crystal & case & theory & remark & result \\
\hline
orthorhombic Hf0.5Zr0.5O2 between W(001) electrodes & Zr atom (bonded to 4 O at 1.99 to 2.34 Å and 1 N at 2.11 Å; bonded to the added N; 2.3 Å into the orthorhombic Hf0.5Zr0.5O2 from the electrode's outer plane that the polarization points away from) at N on O's site (1.8 Å into the orthorhombic Hf0.5Zr0.5O2 from the electrode's outer plane that the polarization points away from) in a stack & r2SCAN ΔSCF & atoms' shifts narrowly missed their lab check; one small model of the interface; a final state screened by an electron from the metal, up to 1 eV under the poorly screened one; the oxide's binding energies are probably too high & Fermi-referenced Zr 3d binding energy of the solid minus the vacuum-referenced value for ZrF₄ gas -9.78 eV \\
reaction Ir(acac)3(g) + 9/2 O2(g) → Ir(s) + 15 CO(g) + 21/2 H2(g) & acac: acetylacetonate & r2SCAN+rVV10//rev-vdW-DF2 & this method missed its lab check, putting depositions too far uphill & electronic energy of reaction 4.38 eV; reaction free energy at 200 °C with each gas at 1 bar -12.38 eV; reaction free energy at 300 °C with each gas at 1 bar -15.26 eV; reaction free energy at 400 °C with each gas at 1 bar -18.15 eV \\
F-covered AlN(0001) (3 F per 4 topmost Al) & surface Al atom (bonded to 3 N, and to F of the adsorbate; 1.7 Å below the adsorbate-free surface's top heavy atom) beside reacted CF2 (split into C (on Al and N) and 2 × F (on Al)), adsorbate coverage of 1.00 per nm² & r2SCAN ΔSCF on r2SCAN+rVV10 geometries & its lab check passed, but had no case like this; the slab has an unscreened polarization field; other products may be lower & relaxation contribution to the Al 2p3/2 chemical shift with respect to the substrate peak 0.43 eV \\
CH₃CHC* → CH₂CHC* + H* on D0₂₃-ZrAl₃(110), Al-terminated & - & RPBE//rev-vdW-DF2 & - & activation energy from the adsorbed reactant 1.26 eV \\